First-principles data

Task: estimate the r²SCAN+rVV10 with HSE06 band edges result for a MoSi2(001)/Cu2ZnSiTe4(001) stack (remark: this method failed a lab check: a barrier's change between two metals on one substrate).
Answer: electron barrier 0.402 eV and hole barrier 0.476 eV

Task: estimate the DFT-HSE06 result for BeTe (F-43m).
Answer: complexity factor of the holes in HSE06 2.2, hole mass in HSE06, in the lightest direction 0.38 mₑ, hole mass in HSE06, in the heaviest direction 0.38 mₑ, least vertical distance from the holes' band to the next, near its edge, in HSE06 0.00 eV, assured complexity factor of the holes in HSE06 2.2 and assured density-of-states mass of the holes in HSE06 0.64 mₑ

Q: What does r²SCAN+rVV10 give for Nb3Sn(111) on top of K(111), fit 3?
A: The work of separation is 0.980 J/m², the shortest distance across is 3.43 Å and the contact potential is 1.90 eV.

Q: What does r²SCAN+rVV10 give for calcite CaCO3 (R-3c)?
A: The density is 2.75 g/cm³, the energy above competing phases is 9 meV/atom and the cohesive energy is 6.17 eV/atom.
When CaCO3 (R-3c) is measured, the density is 2.7 g/cm³ (calcite (Iceland spar), 290 K) and the cohesive energy is 2849.3 kJ/mol (298 K, standard enthalpy of atomisation).

Q: What does r²SCAN+rVV10 give for YbHg(110) on top of Sc2S3(001) (remark: this method failed a lab check: work of separation)?
A: The work of separation is 1.66 J/m².

Task: estimate the r²SCAN+rVV10 result for NiAl(111) on top of PdCu3(111), fit 3.
Answer: work of separation 3.37 J/m², shortest distance across 2.37 Å and contact potential -0.485 eV

Task: estimate the r²SCAN+rVV10 result for cubic C(111) on top of Rb2TeCl6(111), fit 3.
Answer: work of separation 0.258 J/m², shortest distance across 3.32 Å and interface dipole -0.147 eV

Q: What does r²SCAN+rVV10 give for AuSn4(010) on top of WC(10-10)?
A: The work of separation is 1.96 J/m², the shortest distance across is 2.24 Å and the contact potential is -1.19 eV.

Task: estimate the r²SCAN+rVV10 result for Ru(0001) on NaCl(110) (rock salt structure) (remark: this method failed a lab check: a work of adhesion's change between two substrates).
Answer: work of separation 0.650 J/m², work of adhesion (at most twice the metal's surface energy) 0.647 J/m² and contact angle 143 degrees

Task: estimate the HSE06 with r²SCAN's spin-orbit shift result for a LaOI/MgAl2S4 van der Waals heterostructure.
Answer: computed lower sheet's gap 3.02 eV and computed upper sheet's gap 4.50 eV

Q: What does DFT-r2SCAN give for SrAl3Si (I4mm)?
A: The work of adhesion to Ru(0001) by r2SCAN is 3.02 J/m².

Task: estimate the r²SCAN+rVV10 with HSE06 band edges result for the InSiTe3(0001)/TiS2(0001) interface, fit 2.
Answer: valence offset (film less substrate) 0.221 eV and conduction offset (film less substrate) 0.480 eV

Q: What does r²SCAN+rVV10 give for RbCl(110) on top of ZrOS(110)?
A: The work of separation is 0.561 J/m², the shortest distance across is 2.55 Å and the interface dipole is -1.76 eV.

Task: estimate the r²SCAN+rVV10 result for Ta2Ni(101) on top of PtGe2(010).
Answer: work of separation 3.97 J/m², shortest distance across 2.32 Å and contact potential -0.258 eV

Task: estimate the r²SCAN+rVV10 result for CaSe(100) on top of WSe2(0001).
Answer: work of separation 0.326 J/m², shortest distance across 3.66 Å and interface dipole -0.0676 eV

Q: What does r²SCAN+rVV10 with HSE06 band edges give for the NaBr(110)/Ba2ZnSb2(010) interface?
A: The valence offset (film less substrate) is -3.77 eV and the conduction offset (film less substrate) is 0.953 eV.

Task: estimate the r²SCAN with HSE06 band edges result for the Na/Si(001) contact (remark: this method failed a lab check: a barrier's change between two contacts on one III–V crystal; this method failed a lab check: a barrier's change between two nitrides or other such compounds on Si or Ge).
Answer: electron barrier 0.744 eV and hole barrier 0.375 eV
In experiments on Na on Si, the Schottky barrier for electrons is 0.43 eV (300 K, n-type).

Task: estimate the r²SCAN+rVV10 result for Ir(001) on top of TiO2(101) (anatase structure) (remark: this method failed a lab check: a work of adhesion's change between two substrates).
Answer: work of separation 1.39 J/m², work of adhesion (at most twice the metal's surface energy) 1.39 J/m² and contact angle 128 degrees

Q: What does r²SCAN+rVV10 with HSE06 band edges give for the NaBr(100)/BaS3(100) interface?
A: The valence offset (film less substrate) is -1.45 eV and the conduction offset (film less substrate) is 1.44 eV.

Task: estimate the DFT-r2SCAN result for Zr2S (P6_3/mmc).
Answer: volume 20.4 Å³/atom

Task: estimate the r²SCAN+rVV10 result for HfW2(110) on top of LaGaO3(001) (remark: this method failed a lab check: work of separation).
Answer: work of separation 3.44 J/m²

Task: estimate the r²SCAN+rVV10 result for Ho(10-10) on top of Al5C3N(0001).
Answer: shortest distance across 2.52 Å and interface dipole 0.584 eV

Task: estimate the r²SCAN+rVV10 result for CsH(100) on top of BaSnO3(110), fit 2.
Answer: work of separation 0.841 J/m², shortest distance across 1.83 Å and interface dipole -1.72 eV

Task: estimate the r²SCAN+rVV10 with HSE06 band edges result for the CdTe(110)/CuNbO3(110) interface, fit 2.
Answer: valence offset (film less substrate) 0.998 eV and conduction offset (film less substrate) 0.0480 eV

Q: What does r²SCAN+rVV10 with HSE06 band edges give for the InGaSb2(100) [zincblende (110)]/Ga2AsP(112) [zincblende (110)] interface?
A: The valence offset (film less substrate) is 0.420 eV and the conduction offset (film less substrate) is -1.23 eV.

Q: What does r²SCAN+rVV10 with HSE06 band edges give for P-6m2 WC(10-10) on P42/mnm TiO2(100) (remark: this method failed a lab check: a barrier's change between two metals on one substrate)?
A: The electron barrier is 1.04 eV and the hole barrier is 2.34 eV.

Q: What does r²SCAN+rVV10 with HSE06 band edges give for the Ca2GeO4(100)/Rb2SnCl6(110) interface?
A: The valence offset (film less substrate) is 1.12 eV and the conduction offset (film less substrate) is 2.79 eV.

Task: estimate the G0W0 from r²SCAN (with r²SCAN's spin-orbit coupling added) result for pabstite (BaSnSi3O9).
Answer: computed least direct gap by G0W0 with spin-orbit coupling 7.36 eV and computed excess of the least direct gap over the band gap by G0W0 with spin-orbit coupling 0.23 eV

Q: What does r²SCAN+rVV10 give for a WSeTe/PbFI van der Waals heterostructure?
A: The binding energy is 12.8 meV/Å², the spacing is 3.89 Å and the interface dipole is 0.0620 eV.

Task: estimate the r²SCAN+rVV10 result for ZnSnP2(100) on top of BaSnO3(100), fit 2.
Answer: work of separation 0.803 J/m², shortest distance across 1.67 Å and interface dipole 0.565 eV

Task: estimate the r²SCAN+rVV10 with HSE06 band edges result for a MoSi2(001)/Ta2O5(110) stack (remark: this method failed a lab check: a barrier's change between two metals on one substrate).
Answer: electron barrier 1.11 eV and hole barrier 3.58 eV

Task: estimate the r²SCAN+rVV10 result for HfTaSe4 (P3m1).
Answer: density 7.79 g/cm³, energy above competing phases 50 meV/atom, cohesive energy 5.50 eV/atom and states at Fermi level 0.09 per eV per atom